[PBE0-D3(BJ)] gas-phase reaction PbH4 → PbH3 + H: initial-state Pb-H bond length for the ligand that is lost = 1.747 Å, total Mayer-Wiberg bond order to the leaving ligand = 0.95, reciprocal of the compliance constant of the bond that breaks = 202 N/m, Bader charge of the leaving ligand in the reactant = -0.24 e, De (frozen fragment geometries) = 288 kJ/mol